{"formula": "gaseous Ru(PF3)5", "xc": "PBE0-D3(BJ)", "shortest Ru-P distance from centre to ligand [Å]": 2.220, "longest Ru-P bond length from the central atom to a ligand [Å]": 2.235, "q_IAO(Ru) of the central atom [e]": -0.30, "Bader charge of the central Ru atom [e]": -0.12}